## AsSeS (#4), hole transport
r²SCAN with spin–orbit coupling results
remark: The undoped crystal's own electrons and holes change the coefficient by 10 μV/K or more up to 10¹⁸ per cm³ at 900 K, and the second set's often at heavier doping and lower temperature too. Those values hang on the gap, and on giving electrons and holes the same relaxation time. r2SCAN usually makes a gap too narrow. HSE06 gives these bands a gap of 1.90 eV
Seebeck coefficient α for a doping density of 1e+18/cm³ at 900 K: 703 μV/K
Seebeck coefficient α for a doping density of 1e+19/cm³ at 900 K: 516 μV/K
Seebeck coefficient α for a doping density of 1e+20/cm³ at 900 K: 320 μV/K
Seebeck coefficient α for a doping density of 1e+21/cm³ at 900 K: 136 μV/K

## PdSr4O6 (#167), free carriers (electrons)
HSE06 with spin–orbit coupling results
Seebeck coefficient α for a doping density of 1e+18/cm³ at 900 K: -827 μV/K
Seebeck coefficient α for a doping density of 1e+19/cm³ at 900 K: -628 μV/K
Seebeck coefficient α for a doping density of 1e+20/cm³ at 900 K: -430 μV/K
Seebeck coefficient α for a doping density of 1e+21/cm³ at 900 K: -230 μV/K

## Cd(CH4N2S)2(SCN)2·2H2O (#2), hole transport
HSE06 with spin–orbit coupling results
remark: The holes are so heavy that they may hop rather than move in bands, which the calculation assumes
Seebeck coefficient α for a doping density of 1e+18/cm³ at 900 K: 752 μV/K
Seebeck coefficient α for a doping density of 1e+19/cm³ at 900 K: 554 μV/K
Seebeck coefficient α for a doping density of 1e+20/cm³ at 900 K: 355 μV/K
Seebeck coefficient α for a doping density of 1e+21/cm³ at 900 K: 150 μV/K

## Cu2La2O2SeS (#99), hole transport
HSE06 with spin–orbit coupling results
Seebeck coefficient α for a doping density of 1e+18/cm³ at 900 K: 709 μV/K
Seebeck coefficient α for a doping density of 1e+19/cm³ at 900 K: 511 μV/K
Seebeck coefficient α for a doping density of 1e+20/cm³ at 900 K: 316 μV/K
Seebeck coefficient α for a doping density of 1e+21/cm³ at 900 K: 139 μV/K

## InAgTeSe (#9), free carriers (electrons)
HSE06 with spin–orbit coupling results
Seebeck coefficient α for a doping density of 1e+18/cm³ at 900 K: -340 μV/K
Seebeck coefficient α for a doping density of 1e+19/cm³ at 900 K: -166 μV/K

## chalcopyrite In0.5Ga0.5As, hole transport
HSE06 with spin–orbit coupling results
Seebeck coefficient α for a doping density of 1e+18/cm³ at 900 K: 576 μV/K
Seebeck coefficient α for a doping density of 1e+19/cm³ at 900 K: 420 μV/K
Seebeck coefficient α for a doping density of 1e+20/cm³ at 900 K: 236 μV/K
Seebeck coefficient α for a doping density of 1e+21/cm³ at 900 K: 104 μV/K

## Ca2Ge3O8 (#12), hole transport
HSE06 with spin–orbit coupling results
Seebeck coefficient α for a doping density of 1e+18/cm³ at 900 K: 846 μV/K
Seebeck coefficient α for a doping density of 1e+19/cm³ at 900 K: 647 μV/K
Seebeck coefficient α for a doping density of 1e+20/cm³ at 900 K: 449 μV/K
Seebeck coefficient α for a doping density of 1e+21/cm³ at 900 K: 249 μV/K

## Lu4Ca3O9 (#146), free carriers (electrons)
HSE06 with spin–orbit coupling results
Seebeck coefficient α for a doping density of 1e+18/cm³ at 900 K: -526 μV/K
Seebeck coefficient α for a doping density of 1e+19/cm³ at 900 K: -330 μV/K
Seebeck coefficient α for a doping density of 1e+20/cm³ at 900 K: -149 μV/K

## NbCu3Se3S (#160), free carriers (electrons)
HSE06 with spin–orbit coupling results
Seebeck coefficient α for a doping density of 1e+18/cm³ at 900 K: -738 μV/K
Seebeck coefficient α for a doping density of 1e+19/cm³ at 900 K: -539 μV/K
Seebeck coefficient α for a doping density of 1e+20/cm³ at 900 K: -342 μV/K
Seebeck coefficient α for a doping density of 1e+21/cm³ at 900 K: -151 μV/K

## RuLa3I3 (#11), hole transport
r²SCAN with spin–orbit coupling results
remark: The undoped crystal's own electrons and holes change the coefficient by 10 μV/K or more up to 10²⁰ per cm³ at 300 K, up to 10²⁰ at 600 K and up to 10²¹ at 900 K, and the second set's often at heavier doping and lower temperature too. Those values hang on the overlap, and on giving electrons and holes the same relaxation time. r2SCAN can close a real gap. HSE06 gives these bands a gap of 0.14 eV
Seebeck coefficient α for a doping density of 1e+18/cm³ at 900 K: 27 μV/K
Seebeck coefficient α for a doping density of 1e+19/cm³ at 900 K: 28 μV/K
Seebeck coefficient α for a doping density of 1e+20/cm³ at 900 K: 35 μV/K
Seebeck coefficient α for a doping density of 1e+21/cm³ at 900 K: 54 μV/K

## LaAs2 (#14), free carriers (electrons)
HSE06 with spin–orbit coupling results
Seebeck coefficient α for a doping density of 1e+18/cm³ at 900 K: -40 μV/K
Seebeck coefficient α for a doping density of 1e+19/cm³ at 900 K: -180 μV/K
Seebeck coefficient α for a doping density of 1e+20/cm³ at 900 K: -205 μV/K
Seebeck coefficient α for a doping density of 1e+21/cm³ at 900 K: -73 μV/K

## CaIrO3-type MgGeO3, free carriers (electrons)
r²SCAN with spin–orbit coupling results
Seebeck coefficient α for a doping density of 1e+18/cm³ at 900 K: -490 μV/K
Seebeck coefficient α for a doping density of 1e+19/cm³ at 900 K: -295 μV/K
Seebeck coefficient α for a doping density of 1e+20/cm³ at 900 K: -123 μV/K

## YLiSiO4 (#14), free carriers (electrons)
r²SCAN with spin–orbit coupling results
Seebeck coefficient α for a doping density of 1e+18/cm³ at 900 K: -576 μV/K
Seebeck coefficient α for a doping density of 1e+19/cm³ at 900 K: -379 μV/K
Seebeck coefficient α for a doping density of 1e+20/cm³ at 900 K: -191 μV/K
Seebeck coefficient α for a doping density of 1e+21/cm³ at 900 K: -49 μV/K

## YO4N (#54), free carriers (electrons)
HSE06 with spin–orbit coupling results
remark: The electrons are so heavy that they may hop rather than move in bands, which the calculation assumes
Seebeck coefficient α for a doping density of 1e+18/cm³ at 900 K: -850 μV/K
Seebeck coefficient α for a doping density of 1e+19/cm³ at 900 K: -652 μV/K
Seebeck coefficient α for a doping density of 1e+20/cm³ at 900 K: -453 μV/K
Seebeck coefficient α for a doping density of 1e+21/cm³ at 900 K: -253 μV/K

## HfIn2S3 (#11), hole transport
HSE06 with spin–orbit coupling results
Seebeck coefficient α for a doping density of 1e+18/cm³ at 900 K: -30 μV/K
Seebeck coefficient α for a doping density of 1e+19/cm³ at 900 K: -6 μV/K
Seebeck coefficient α for a doping density of 1e+20/cm³ at 900 K: 116 μV/K

## Zr2CaBaO6 (#44), hole transport
HSE06 with spin–orbit coupling results
Seebeck coefficient α for a doping density of 1e+18/cm³ at 900 K: 845 μV/K
Seebeck coefficient α for a doping density of 1e+19/cm³ at 900 K: 647 μV/K
Seebeck coefficient α for a doping density of 1e+20/cm³ at 900 K: 449 μV/K
Seebeck coefficient α for a doping density of 1e+21/cm³ at 900 K: 253 μV/K

## stannite CdAg2GeSe4, free carriers (electrons)
HSE06 with spin–orbit coupling results
Seebeck coefficient α for a doping density of 1e+18/cm³ at 900 K: -356 μV/K
Seebeck coefficient α for a doping density of 1e+19/cm³ at 900 K: -181 μV/K
Seebeck coefficient α for a doping density of 1e+20/cm³ at 900 K: -70 μV/K

## SnBaGe3O9 (#188), free carriers (electrons)
HSE06 with spin–orbit coupling results
Seebeck coefficient α for a doping density of 1e+18/cm³ at 900 K: -515 μV/K
Seebeck coefficient α for a doping density of 1e+19/cm³ at 900 K: -319 μV/K
Seebeck coefficient α for a doping density of 1e+20/cm³ at 900 K: -142 μV/K

## MgCa2BaSi2O8 (#147), free carriers (electrons)
r²SCAN with spin–orbit coupling results
Seebeck coefficient α for a doping density of 1e+18/cm³ at 900 K: -530 μV/K
Seebeck coefficient α for a doping density of 1e+19/cm³ at 900 K: -333 μV/K
Seebeck coefficient α for a doping density of 1e+20/cm³ at 900 K: -154 μV/K
Seebeck coefficient α for a doping density of 1e+21/cm³ at 900 K: -101 μV/K

## Sr3YRhO6 (R-3c), holes
HSE06 with spin–orbit coupling results
remark: The holes are so heavy that they may hop rather than move in bands, which the calculation assumes
Seebeck coefficient α for a doping density of 1e+18/cm³ at 900 K: 836 μV/K
Seebeck coefficient α for a doping density of 1e+19/cm³ at 900 K: 638 μV/K
Seebeck coefficient α for a doping density of 1e+20/cm³ at 900 K: 439 μV/K
Seebeck coefficient α for a doping density of 1e+21/cm³ at 900 K: 241 μV/K

## HfZnSr2S5 (#36), hole transport
r²SCAN with spin–orbit coupling results
Seebeck coefficient α for a doping density of 1e+18/cm³ at 900 K: 698 μV/K
Seebeck coefficient α for a doping density of 1e+19/cm³ at 900 K: 505 μV/K
Seebeck coefficient α for a doping density of 1e+20/cm³ at 900 K: 310 μV/K
Seebeck coefficient α for a doping density of 1e+21/cm³ at 900 K: 136 μV/K

## ordered SrTe0.8S0.2 (#139), free carriers (electrons)
r²SCAN with spin–orbit coupling results
Seebeck coefficient α for a doping density of 1e+18/cm³ at 900 K: -625 μV/K
Seebeck coefficient α for a doping density of 1e+19/cm³ at 900 K: -427 μV/K
Seebeck coefficient α for a doping density of 1e+20/cm³ at 900 K: -236 μV/K
Seebeck coefficient α for a doping density of 1e+21/cm³ at 900 K: -80 μV/K

## TiAs2O7 (C2/c), electrons
r²SCAN with spin–orbit coupling results
Seebeck coefficient α for a doping density of 1e+18/cm³ at 900 K: -791 μV/K
Seebeck coefficient α for a doping density of 1e+19/cm³ at 900 K: -593 μV/K
Seebeck coefficient α for a doping density of 1e+20/cm³ at 900 K: -395 μV/K
Seebeck coefficient α for a doping density of 1e+21/cm³ at 900 K: -203 μV/K

## SrNbO2N (Ima2), electrons
r²SCAN with spin–orbit coupling results
Seebeck coefficient α for a doping density of 1e+18/cm³ at 900 K: -626 μV/K
Seebeck coefficient α for a doping density of 1e+19/cm³ at 900 K: -430 μV/K
Seebeck coefficient α for a doping density of 1e+20/cm³ at 900 K: -250 μV/K
Seebeck coefficient α for a doping density of 1e+21/cm³ at 900 K: -140 μV/K